At the r²SCAN level, BaCaGa in I4mm shows a plasma frequency ωp of 2.27 eV, an rms band velocity at the Fermi level of 5.07 ×10⁵ m/s, a ρλ of 51.8 ×10⁻¹⁶ Ω m², a smallest intraband plasma frequency of 1.93 eV, a maximum plasma energy ħω_p of 2.42 eV and a resistivity–mean free path product along the best axis of 45.0 ×10⁻¹⁶ Ω m².

At the r2SCAN+rVV10 level, TlHgBr3 in P21/m shows a formation energy relative to the convex hull of 24 meV per atom, a cohesive energy of 2.21 eV/atom, a mass density of 6.51 g cm⁻³ and a formation energy with SOC of -0.663 eV/atom.

According to r²SCAN, ScCoAs2 in P4/nmm has a Co–As nearest-neighbor distance of 2.31 Å, a shortest As–As bond length of 2.71 Å and a Sc–As nearest-neighbor distance of 2.86 Å.

According to r2SCAN+U, TaWO5 in C2/c has a mass density of 8.67 g cm⁻³.

According to r²SCAN, LaHfSn3 in P63/mmc has an average QTAIM atomic volume of La of 25.1 Å^3, an average QTAIM atomic volume of Hf of 17.0 Å^3 and an average QTAIM atomic volume of Sn of 31.4 Å^3.

According to r²SCAN, Ni3Ir3Ga2 in Pmmm has a C11 of 428 GPa, a C12 of 99.7 GPa, a C13 of 218 GPa, a C22 of 394 GPa, a C23 of 205 GPa and a C33 of 304 GPa.

At the r²SCAN level, Ti8NiCu3 in P4/mmm shows a nickel electric field gradient (Vzz) of -1.47 ×10²¹ V/m², an EFG asymmetry parameter η at the Ni site of 0.00, a magnitude of the Ni quadrupole coupling constant of 5.77 MHz and a highest ν_NQR(Ni) of 2.89 MHz.

According to r²SCAN, NaMg2V3O10 in P-1 has a C45 of 0.1 GPa, a C46 of -3.2 GPa and a C56 of -1.1 GPa.

According to r2SCAN+rVV10 shifted to the HSE06 gap, SbAsTeSe2 in R3m has a RI (long-wavelength limit) of 5.47, an optical permittivity ε_opt of 29.9, an index of refraction at 589 nm of 5.69, a double refraction at long wavelengths of 0.575, an optical birefringence at 589 nm of 1.187 and a direct optical absorption onset E_onset at 1 μm⁻¹ of 0.81 eV.

According to HSE06, MnCoRuSn in F-43m has a calculated band gap of 0.00 eV.

According to r2SCAN+U, Ni5Nb(PO4)6 in R3 has a largest spin magnetic moment in an atom-centered sphere of 1.83 μ_B.

At the r²SCAN level, Sr2Pd5Ge4 in Cmce shows a strontium electric field gradient (Vzz) of 5.68 ×10²¹ V/m², an EFG asymmetry parameter η at the Sr site of 0.76, a magnitude of the Sr quadrupole coupling constant of 41.9 MHz, a highest ν_NQR(Sr) of 6.64 MHz, a germanium electric field gradient (Vzz) of 9.65 ×10²¹ V/m² and an EFG asymmetry parameter η at the Ge site of 0.28.

According to r²SCAN, Sc2TiZn6 in P6/mmm has a shear modulus G of 64.3 GPa, a Young's modulus (Y) of 157 GPa, a Poisson's ratio (μ) of 0.22, a mass density of 5.99 g cm⁻³, a bulk modulus of 91.0 GPa and a universal anisotropy index A^U of 0.23.

According to r2SCAN+U, CaMg6NiO8 in P4/mmm has a 3d-projected electron count per Ni site in the occupied bands of 8.2, a normalized first moment of the occupied Ni 3d projected density of states about the VBM of -2.51 eV, a 2p-projected electron count per O site in the occupied bands of 5.5 and a normalized first moment of the occupied O 2p projected density of states about the VBM of -2.46 eV.

According to r²SCAN, δ-Pd2Al3 in P-3m1 has a shear modulus G of 74.1 GPa, a Young's modulus (Y) of 189 GPa, a Poisson's ratio (μ) of 0.28, a mass density of 6.14 g cm⁻³, a bulk modulus of 141 GPa and a universal anisotropy index A^U of 0.12. Measurements on Pd2Al3 (P-3m1) find a density of 6.132 g/cm³ (X-ray).

At the r²SCAN level, Rb2KIrH6 in Fm-3m shows a 1s-projected electron count per H site in the occupied bands of 1.3 and a normalized first moment of the occupied H 1s projected density of states about the VBM of -2.29 eV.

According to r²SCAN, Ba4SrAu4 in C2/m has an average QTAIM atomic volume of Ba of 38.6 Å^3, an average QTAIM atomic volume of Sr of 21.6 Å^3 and an average QTAIM atomic volume of Au of 46.0 Å^3.

At the r²SCAN level, SrCaPd2 in P4/mmm shows a strontium electric field gradient (Vzz) of 2.13 ×10²¹ V/m², an EFG asymmetry parameter η at the Sr site of 0.00, a magnitude of the Sr quadrupole coupling constant of 15.7 MHz, a highest ν_NQR(Sr) of 2.61 MHz, a calcium electric field gradient (Vzz) of -0.62 ×10²¹ V/m² and an EFG asymmetry parameter η at the Ca site of 0.00.

According to r2SCAN+U+rVV10, KMoOCl4 in P21/c has a mean Bader effective charge QB of K of 0.89 e, a mean Bader effective charge QB of Mo of 2.26 e, a mean Bader effective charge QB of O of -0.76 e and a mean Bader effective charge QB of Cl of -0.60 e.

According to r2SCAN+rVV10, Nb2TeSe3 in P3m1 has a Nb-projected spin moment magnitude from a calculation with spin-orbit coupling of 0.50 μ_B and a total spin magnetic moment with spin-orbit coupling of 1.68 μB per formula unit.

According to HSE06, AgHfO(PO4) in C2/c has a calculated band gap of 4.62 eV.

According to r2SCAN+U, CaLaCrTaO6 in Pc has a mean combined spin moment of each Cr atom and the polarization it induces of 4 μ_B.

At the r2SCAN+rVV10 shifted to the HSE06 gap level, Cs4Pm3TbSe8 in R-3m shows an index of refraction at 589 nm for light polarized perpendicular to the c-axis of 2.50 and a refractive index along the c axis at 589 nm of 2.37.

According to r²SCAN, Pt2GaSi2 in P63/mmc has a bulk modulus of 165 GPa.